DFT results

PBEsol gives Y₂C (diyttrium carbide) [R3̄m, no. 166] (at 4.5 GPa) a resistivity times mean free path, ρλ (in the basal plane) of 13.74 10⁻¹⁶ Ω m² and a resistivity times mean free path, ρλ (along c) of 24.96 10⁻¹⁶ Ω m².
revPBE predicts that hcp silver [P6₃/mmc, no. 194] has a resistivity times mean free path, ρλ (in the basal plane) of 8.535 10⁻¹⁶ Ω m² and a resistivity times mean free path, ρλ (along c) of 9.175 10⁻¹⁶ Ω m².
r²SCAN predicts that Au₂Ba [P6/mmm, no. 191] has a resistivity times mean free path, ρλ (in the basal plane) of 20.54 10⁻¹⁶ Ω m² and a resistivity times mean free path, ρλ (along c) of 38.22 10⁻¹⁶ Ω m².
PBE gives GeSiW [I4mm, no. 107] a resistivity times mean free path, ρλ (in the basal plane) of 49.83 10⁻¹⁶ Ω m² and a resistivity times mean free path, ρλ (along c) of 34.86 10⁻¹⁶ Ω m².
r²SCAN gives TiAl2 [I4/mmm] a resistivity times mean free path, ρλ (in the basal plane) of 11.54 10⁻¹⁶ Ω m² and a resistivity times mean free path, ρλ (along c) of 15.48 10⁻¹⁶ Ω m².
PBEsol gives α-AuTi a resistivity times mean free path, ρλ (in the basal plane) of 11.23 10⁻¹⁶ Ω m² and a resistivity times mean free path, ρλ (along c) of 26.00 10⁻¹⁶ Ω m².
WC predicts that WC-type molybdenum monocarbide has a resistivity times mean free path, ρλ (in the basal plane) of 15.21 10⁻¹⁶ Ω m² and a resistivity times mean free path, ρλ (along c) of 18.50 10⁻¹⁶ Ω m².
AM05 gives delta-TiH2 [Fm-3m] (+1% biaxial strain in the (001) plane) a resistivity times mean free path, ρλ (in the basal plane) of 12.61 10⁻¹⁶ Ω m² and a resistivity times mean free path, ρλ (along c) of 13.25 10⁻¹⁶ Ω m².